Simulation summary

Calculations on I-AuBr (+3.6% shear strain between [001] and [100]) with PBE+D3(BJ) yield a ⟨d$_{NN}$⟩ of 2.438 Å, a minimum first-shell distance around Br of 2.434 Å and a longest Br bond length in the first coordination shell of 2.443 Å.

With DFT-PBEsol, we obtain for KTaO3 (Pm-3m) (-3.6% biaxial strain in the (001) plane, other dimensions held) a ⟨d$_{NN}$⟩ of 2.097 Å, a minimum first-shell distance around Ta of 1.923 Å and a longest Ta bond length in the first coordination shell of 1.995 Å.